Simulation summary

Task: estimate the r2SCAN result for InPtLiO4 (space group No. 74).
Answer: hole mass along the b-axis 1.5 m_e, m*_h,∥c 1.5 m_e and effective hole mass parallel to a 5.9 m_e

Q: What does r²SCAN+rVV10 give for K2NdP2S7 (space group P21/c)?
A: The nearest-neighbour P–S distance is 2.00 Å, the nearest-neighbour Nd–S distance is 2.88 Å and the nearest-neighbour K–S distance is 3.20 Å.

Task: estimate the r²SCAN+rVV10 result for AlY4Te3 (space group No. 65).
Answer: imaginary part of the interband dielectric function at 3 eV 6.0 and imaginary part of the interband dielectric function at 5 eV 8.5

Q: What does r2SCAN give for Ga2IrRhY2 (space group No. 26)?
A: The product of resistivity and electron mean free path along the least favourable axis is 25.3 ×10⁻¹⁶ Ω m².